DFT results

Compound & Symmetry & Functional & Remark & Mixing energy relative to Ca₃Tl₄Al₂ and Mg₃Tl₄Al₂ in the C2/m structure [meV/atom] \\
\hline
Al₂Tl₄MgCa₂ & C2/m & PBEsol & doubtful: the cell and its end members may not have kept one structure & -11.86 \\